{"formula": "C20H32MnN6O12", "sg": "P-1", "xc": "r2SCAN+rVV10 shifted to the HSE06 gap", "direct absorption onset at α = 1 μm⁻¹ [eV]": 5.03, "theoretical E_onset − Eg [eV]": 1.53, "direct absorption onset at α = 10 μm⁻¹ [eV]": 5.19, "direct-transition absorption coefficient α(589 nm) [per μm]": 0.00, "maximum theoretical PV efficiency for a 0.5-micrometer-thick absorber (direct absorption only) [%]": 0.1}
{"formula": "Sr2BeO3", "sg": "Cmce", "xc": "r2SCAN shifted to the HSE06 gap", "direct absorption onset at α = 1 μm⁻¹ [eV]": 5.84, "theoretical E_onset − Eg [eV]": 0.34, "direct absorption onset at α = 10 μm⁻¹ [eV]": 6.14, "direct-transition absorption coefficient α(589 nm) [per μm]": 0.00, "maximum theoretical PV efficiency for a 0.5-micrometer-thick absorber (direct absorption only) [%]": 0.0}
{"formula": "FeAmO3", "sg": "Pnma", "xc": "r2SCAN+U shifted to the HSE06 gap", "direct absorption onset at α = 1 μm⁻¹ [eV]": 2.92, "theoretical E_onset − Eg [eV]": 0.16, "direct absorption onset at α = 10 μm⁻¹ [eV]": 3.09, "direct-transition absorption coefficient α(589 nm) [per μm]": 0.00, "maximum theoretical PV efficiency for a 0.5-micrometer-thick absorber (direct absorption only) [%]": 5.4}
{"formula": "wurtzite-kesterite Cu2ZnSiS4", "xc": "r2SCAN shifted to the HSE06 gap", "direct absorption onset at α = 1 μm⁻¹ [eV]": 3.15, "theoretical E_onset − Eg [eV]": 0.09, "direct absorption onset at α = 10 μm⁻¹ [eV]": 3.84, "direct-transition absorption coefficient α(589 nm) [per μm]": 0.00, "maximum theoretical PV efficiency for a 0.5-micrometer-thick absorber (direct absorption only) [%]": 3.1}
{"formula": "Li2(BF4)F", "sg": "I41/amd", "xc": "r2SCAN shifted to the HSE06 gap", "direct absorption onset at α = 1 μm⁻¹ [eV]": 10.30, "theoretical E_onset − Eg [eV]": 0.21, "direct absorption onset at α = 10 μm⁻¹ [eV]": 12.68, "direct-transition absorption coefficient α(589 nm) [per μm]": 0.00, "maximum theoretical PV efficiency for a 0.5-micrometer-thick absorber (direct absorption only) [%]": 0.0}
{"formula": "Fr3Ca2H7", "sg": "I4/mmm", "xc": "r2SCAN shifted to the HSE06 gap", "direct absorption onset at α = 1 μm⁻¹ [eV]": 3.75, "theoretical E_onset − Eg [eV]": 0.00, "direct absorption onset at α = 10 μm⁻¹ [eV]": 4.43, "direct-transition absorption coefficient α(589 nm) [per μm]": 0.00, "maximum theoretical PV efficiency for a 0.5-micrometer-thick absorber (direct absorption only) [%]": 0.4}
{"formula": "CsHIF", "sg": "Cm", "xc": "r2SCAN+rVV10 shifted to the HSE06 gap", "direct absorption onset at α = 1 μm⁻¹ [eV]": 5.40, "theoretical E_onset − Eg [eV]": 0.12, "direct absorption onset at α = 10 μm⁻¹ [eV]": 6.12, "direct-transition absorption coefficient α(589 nm) [per μm]": 0.00, "maximum theoretical PV efficiency for a 0.5-micrometer-thick absorber (direct absorption only) [%]": 0.0}
{"formula": "NaCu4(AsO4)3", "sg": "C2/c", "xc": "r2SCAN shifted to the HSE06 gap", "direct absorption onset at α = 1 μm⁻¹ [eV]": 3.93, "theoretical E_onset − Eg [eV]": 0.08, "direct absorption onset at α = 10 μm⁻¹ [eV]": 4.21, "direct-transition absorption coefficient α(589 nm) [per μm]": 0.00, "maximum theoretical PV efficiency for a 0.5-micrometer-thick absorber (direct absorption only) [%]": 0.1}
{"formula": "PbGaCl3", "sg": "C2/m", "xc": "r2SCAN shifted to the HSE06 gap+SOC", "direct absorption onset at α = 1 μm⁻¹ [eV]": 3.29, "theoretical E_onset − Eg [eV]": 0.18, "direct absorption onset at α = 10 μm⁻¹ [eV]": 3.73, "direct-transition absorption coefficient α(589 nm) [per μm]": 0.00, "maximum theoretical PV efficiency for a 0.5-micrometer-thick absorber (direct absorption only) [%]": 2.2}
{"formula": "KPbBr3", "sg": "R3c", "xc": "r2SCAN+rVV10 shifted to the HSE06 gap", "direct absorption onset at α = 1 μm⁻¹ [eV]": 3.28, "theoretical E_onset − Eg [eV]": 0.01, "direct absorption onset at α = 10 μm⁻¹ [eV]": 3.72, "direct-transition absorption coefficient α(589 nm) [per μm]": 0.00, "maximum theoretical PV efficiency for a 0.5-micrometer-thick absorber (direct absorption only) [%]": 2.3}
{"formula": "Ag2Mn3(P2O7)2", "sg": "P-1", "xc": "r2SCAN+U shifted to the HSE06 gap", "direct absorption onset at α = 1 μm⁻¹ [eV]": 4.61, "theoretical E_onset − Eg [eV]": 1.14, "direct absorption onset at α = 10 μm⁻¹ [eV]": 6.61, "direct-transition absorption coefficient α(589 nm) [per μm]": 0.00, "maximum theoretical PV efficiency for a 0.5-micrometer-thick absorber (direct absorption only) [%]": 0.1}
{"formula": "La2FeAlO6", "sg": "R-3", "xc": "r2SCAN+U shifted to the HSE06 gap", "direct absorption onset at α = 1 μm⁻¹ [eV]": 3.96, "theoretical E_onset − Eg [eV]": 0.23, "direct absorption onset at α = 10 μm⁻¹ [eV]": 4.49, "direct-transition absorption coefficient α(589 nm) [per μm]": 0.00, "maximum theoretical PV efficiency for a 0.5-micrometer-thick absorber (direct absorption only) [%]": 0.1}